First-principles data

[HLE17] FeV in Pm-3m, -1% biaxial strain parallel to (001) (remark: doubtful): density of electronic states g(E) within roughly 0.2 eV on either side of the Fermi level = 1.101 states/eV per atom, Fermi velocity averaged over the Fermi surface = 3.896 10⁵ m/s, max. atomic spin moment ms = 2.502 μ_B [observed: unstrained FeV (Pm-3m): ordered moment = 0.91 μB (for Fe, ordered alloy, average Fe moment)]
[DFT-HSE06] AgCu3 in Pmmm: density of electronic states g(E) within roughly 0.2 eV on either side of the Fermi level = 0.217 states/eV per atom
[AM05] Zr4CN3 in Pmmm: density of electronic states g(E) within roughly 0.2 eV on either side of the Fermi level = 0.310 states/eV per atom
[WC] Mg2PtCu in P4/mmm (remark: doubtful): density of electronic states g(E) within roughly 0.2 eV on either side of the Fermi level = 0.312 states/eV per atom, Fermi velocity averaged over the Fermi surface = 8.700 10⁵ m/s
[DFT-PBEsol] Ru2GaGe in Fm-3m: density of electronic states g(E) within roughly 0.2 eV on either side of the Fermi level = 0.570 states/eV per atom, Fermi velocity averaged over the Fermi surface = 5.054 10⁵ m/s
[DFT-PBEsol] IrNi in R-3m: density of electronic states g(E) within roughly 0.2 eV on either side of the Fermi level = 1.530 states/eV per atom, Fermi velocity averaged over the Fermi surface = 3.455 10⁵ m/s
[DFT (LDA)] ZrTi2Se6 in P-3m1: density of electronic states g(E) within roughly 0.2 eV on either side of the Fermi level = 0.287 states/eV per atom
[DFT-PBEsol] NbMoAl in Imma: density of electronic states g(E) within roughly 0.2 eV on either side of the Fermi level = 0.709 states/eV per atom, shear modulus (VRH average) = 80.96 GPa, Young's modulus (Voigt–Reuss–Hill average) = 212.9 GPa, ħω_p (directional average) = 3.583 eV, direction-averaged ρλ = 14.97 10⁻¹⁶ Ω m², Poisson's ratio (Voigt–Reuss–Hill average) = 0.315
[WC] TaAl5 in P4/mmm: density of electronic states g(E) within roughly 0.2 eV on either side of the Fermi level = 0.577 states/eV per atom
[DFT-PBEsol] WMoSn in I4/mmm, at 4.5 GPa: density of electronic states g(E) within roughly 0.2 eV on either side of the Fermi level = 0.316 states/eV per atom
[PBEsol+SOC] Re2CoSn3 in Cmmm, fixed Mn2CoSn3 cell (remark: doubtful: the result may owe much to the strain of another method's geometry): density of electronic states g(E) within roughly 0.2 eV on either side of the Fermi level = 1.016 states/eV per atom, max. atomic spin moment ms = 0.730 μ_B
[AM05] CdYZn4 in P6/mmm: density of electronic states g(E) within roughly 0.2 eV on either side of the Fermi level = 0.429 states/eV per atom